Mn2Pd3Cu (space group No. 123)
functional: r²SCAN
remark: doubtful: it relaxed to a cell whose proportions differ from the given one's by over 8%
mean atomic volume: 14.3 Å³ per atom

CuPtO3 (space group R-3)
functional: CHGNet 0.3.0 (machine-learned potential)
mean atomic volume: 11.0 Å³ per atom

Ba2CaNbS6 (space group No. 12)
functional: GGA-PBEsol
mean atomic volume: 24.7 Å³ per atom

RbKPdC2 (space group No. 156)
functional: vdW-DF-C09
mean atomic volume: 24.2 Å³ per atom